Calculated properties

- ordered Hf$_{0.5}$Zr$_{0.5}$N in P$\bar{3}$m1, neutral vacant nitrogen site (next to 6 Zr), cell size N$_{atoms}$ = 32: PBE D(E) averaged from about 0.4 eV below to about 0.4 eV above E$_{F}$ 0.285 states/eV per atom
- LiTi$_{3}$S$_{6}$ in P$\bar{3}$m1, chlorine replacing sulfur (site 2 of 3), 1/18 substitution: GFN1-xTB (tight binding) D(E) averaged from about 0.4 eV below to about 0.4 eV above E$_{F}$ 0.822 states/eV per atom
- cubic Laves phase YIr$_{2}$, silver replacing iridium, 1/16 substitution: SCAN D(E) averaged from about 0.4 eV below to about 0.4 eV above E$_{F}$ 0.670 states/eV per atom
- Ir$_{2}$PdNiSi$_{2}$Ge$_{2}$ in Pm: PBE D(E) averaged from about 0.4 eV below to about 0.4 eV above E$_{F}$ 0.272 states/eV per atom
- In3NAs2 in P3m1, S substituting for As (site 2 of 2), 25% S: MS2 D(E) averaged from about 0.4 eV below to about 0.4 eV above E$_{F}$ 0.206 states/eV per atom
- SrAg2Sn2 in I4/mmm: LDA D(E) averaged from about 0.4 eV below to about 0.4 eV above E$_{F}$ 0.333 states/eV per atom
- V2H in I41/amd, N substituting for H, 25% N: PBEsol D(E) averaged from about 0.4 eV below to about 0.4 eV above E$_{F}$ 0.580 states/eV per atom
- Zr$_{4}$C$_{3}$N in R$\bar{3}$m, boron replacing carbon (site 1 of 2), 16.7% B doping: PBE D(E) averaged from about 0.4 eV below to about 0.4 eV above E$_{F}$ 0.208 states/eV per atom
- 1T-TaS$_{2}$: PBE+D3(BJ) D(E) averaged from about 0.4 eV below to about 0.4 eV above E$_{F}$ 0.434 states/eV per atom
- Ti$_{3}$MoAl$_{8}$ in Imm2: r²SCAN D(E) averaged from about 0.4 eV below to about 0.4 eV above E$_{F}$ 0.515 states/eV per atom
- YBa2Cu3O7 in Pmmm, In substituting for Cu (5-fold site), 16.7% In: PBEsol D(E) averaged from about 0.4 eV below to about 0.4 eV above E$_{F}$ 0.204 states/eV per atom
- Sc$_{2}$BC$_{2}$ in I4/mmm, titanium replacing scandium, 1/10 substitution: PBEsol D(E) averaged from about 0.4 eV below to about 0.4 eV above E$_{F}$ 0.341 states/eV per atom
- RuMo$_{2}$IrSi$_{8}$ in Cmmm: PW91 D(E) averaged from about 0.4 eV below to about 0.4 eV above E$_{F}$ 0.410 states/eV per atom
- In$_{3}$P$_{2}$As in P$\bar{3}$m1, selenium replacing phosphorus, 1/8 substitution: AM05 D(E) averaged from about 0.4 eV below to about 0.4 eV above E$_{F}$ 0.406 states/eV per atom
- ordered In$_{0.5}$Ga$_{0.5}$Te in R$\bar{3}$m: PBEsol D(E) averaged from about 0.4 eV below to about 0.4 eV above E$_{F}$ 0.413 states/eV per atom
- RuIrBr$_{6}$ in P$\bar{3}$1m, iodine replacing bromine, 1/18 substitution: r2SCAN+rVV10 D(E) averaged from about 0.4 eV below to about 0.4 eV above E$_{F}$ 0.330 states/eV per atom
- Zn in Fm-3m, Sn substituting for Zn, 1 in 27: PBEsol D(E) averaged from about 0.4 eV below to about 0.4 eV above E$_{F}$ 0.292 states/eV per atom
- TaSnSe4 in P-3m1, As substituting for Se (next to 3 Sn), 1 in 16: optB88-vdW D(E) averaged from about 0.4 eV below to about 0.4 eV above E$_{F}$ 0.400 states/eV per atom
- ordered Zr$_{0.5}$Ti$_{0.5}$N in Cmmm, neutral vacant zirconium site (site 1 of 2), cell size N$_{atoms}$ = 32: PBEsol D(E) averaged from about 0.4 eV below to about 0.4 eV above E$_{F}$ 0.358 states/eV per atom
- orthorhombic NiGe: PBE D(E) averaged from about 0.4 eV below to about 0.4 eV above E$_{F}$ 0.336 states/eV per atom
- PtPdSi$_{2}$ in Cc, gallium replacing silicon (site 2 of 4), 12.5% Ga doping: WC D(E) averaged from about 0.4 eV below to about 0.4 eV above E$_{F}$ 0.251 states/eV per atom
- C54 TiGe$_{2}$: r2SCAN+D3(BJ)-ATM D(E) averaged from about 0.4 eV below to about 0.4 eV above E$_{F}$ 0.365 states/eV per atom
- CoAuAl$_{3}$ in P3m1: PBE D(E) averaged from about 0.4 eV below to about 0.4 eV above E$_{F}$ 0.267 states/eV per atom
- Ti$_{3}$PdSi$_{4}$ in Pm, bismuth replacing silicon (site 4 of 4), 12.5% Bi doping: r²SCAN D(E) averaged from about 0.4 eV below to about 0.4 eV above E$_{F}$ 0.548 states/eV per atom
- ordered W$_{0.5}$Mo$_{0.5}$Te$_{2}$ in Pmn2$_{1}$: PBE+D3(BJ) D(E) averaged from about 0.4 eV below to about 0.4 eV above E$_{F}$ 0.327 states/eV per atom
- rock-salt InN in Fm-3m: WC (remark: doubtful) D(E) averaged from about 0.4 eV below to about 0.4 eV above E$_{F}$ 0.031 states/eV per atom
- NbTi3O8 in Cmmm: optB88-vdW (remark: doubtful) D(E) averaged from about 0.4 eV below to about 0.4 eV above E$_{F}$ 0.359 states/eV per atom
- Au4PbSiP2Sb2 in Amm2: PBE D(E) averaged from about 0.4 eV below to about 0.4 eV above E$_{F}$ 0.374 states/eV per atom
- Nb$_{3}$WSi$_{8}$ in Immm, neutral vacant niobium site (site 1 of 2), cell size N$_{atoms}$ = 36: LDA D(E) averaged from about 0.4 eV below to about 0.4 eV above E$_{F}$ 0.380 states/eV per atom
- SnHgSeTe in Pm, arsenic replacing selenium (next to 1 Hg and 5 Sn), doped with 12.5% arsenic and biaxially strained by -1.6% in the (100) plane (tetragonal {100}): rVV10 D(E) averaged from about 0.4 eV below to about 0.4 eV above E$_{F}$ 0.383 states/eV per atom
- CuZr in R$\bar{3}$m: r²SCAN D(E) averaged from about 0.4 eV below to about 0.4 eV above E$_{F}$ 1.092 states/eV per atom
- TaWTe$_{4}$ in P$\bar{6}$m2, neutral vacant tungsten site, cell size N$_{atoms}$ = 24: rev-vdW-DF2 D(E) averaged from about 0.4 eV below to about 0.4 eV above E$_{F}$ 0.692 states/eV per atom